Simulation summary

Task: estimate the DFT-r2SCAN result for the (103) surface plane of tetragonal Fe2Pd (I4/mmm).
Answer: work function 4.57 eV

Q: What does DFT-r2SCAN give for the (110) surface plane of cubic CaNi3B (Pm-3m)?
A: The work function is 3.83 eV.

Q: What does DFT-r2SCAN give for the (01-15) surface plane of rhombohedral TiTaRe2 (R-3m)?
A: The work function is 4.48 eV.

Q: What does DFT-r2SCAN give for the (114) surface plane of tetragonal CaLaRu (P4/mmm)?
A: The work function is 2.68 eV.

Task: estimate the r²SCAN+rVV10 result for the (0001) surface plane of hexagonal K2Cu3Se3 (P63/mcm).
Answer: work function 1.70 eV

Experiment gives MoSi2 (I4/mmm) a work function of 4.5 eV.
Task: estimate the DFT-r2SCAN result for the (11-21) surface plane of β-MoSi2 (P6222).
Answer: work function 4.46 eV

Q: What does DFT-r2SCAN give for the (01-12) surface plane of rhombohedral TaNbN3 (R-3)?
A: The work function is 3.84 eV.

Q: What does DFT-r2SCAN give for the (111) surface of Ta2IrB2 (P4/mbm)?
A: The work function is 4.55 eV.

Q: What does DFT-r2SCAN give for the (331) surface plane of cubic Nb2Ru6B (Fm-3m)?
A: The work function is 4.45 eV.

Task: estimate the DFT-r2SCAN result for the (10-14) surface plane of hexagonal YZnSn (P63/mmc).
Answer: work function 4.16 eV

Task: estimate the r²SCAN+rVV10 result for the (20-1) surface plane of monoclinic YC (C2/m).
Answer: work function 3.76 eV

Q: What does DFT-r2SCAN give for the (103) surface plane of tetragonal KZn2Sb2 (I4/mmm)?
A: The work function is 4.21 eV.

Task: estimate the DFT-r2SCAN result for the (10-13) surface plane of trigonal ScTi2Ru3 (P-3m1).
Answer: work function 3.54 eV

Q: What does DFT-r2SCAN give for the (112) surface plane of monoclinic La2GaGe2 (C2/m)?
A: The work function is 3.64 eV.

Q: What does DFT-r2SCAN give for the (321) surface plane of tetragonal Nb4WSi3 (I4/mcm)?
A: The work function is 4.28 eV.

Q: What does DFT-PBEsol give for the (100) surface of Rb3Cu5Se5 (C2221)?
A: The work function is 3.66 eV.

Q: What does DFT-r2SCAN give for the (10-13) surface plane of hexagonal TiNbN2 (P63/mmc)?
A: The work function is 3.30 eV.

Task: estimate the DFT-r2SCAN result for the (1-10) surface of CuSF (P-1).
Answer: work function 5.44 eV

Task: estimate the DFT-r2SCAN result for the (111) surface plane of cubic AgCd3 (Pm-3m).
Answer: work function 4.24 eV

Task: estimate the DFT-r2SCAN result for the (110) surface plane of tetragonal NbW2 (I4/mmm).
Answer: work function 4.63 eV

Task: estimate the DFT-r2SCAN result for the (01-11) surface of Mg6Pd3Sn (P-3m1).
Answer: work function 3.75 eV

Q: What does DFT-r2SCAN give for the (130) surface plane of orthorhombic HfTi2O (Cmmm)?
A: The work function is 4.38 eV.

Q: What does DFT-r2SCAN give for the (0001) surface plane of hexagonal Tc3N (P-6m2)?
A: The work function is 5.62 eV.

Task: estimate the DFT-r2SCAN result for the (0001) surface plane of hexagonal LiPd2Ga (P63/mmc).
Answer: work function 3.00 eV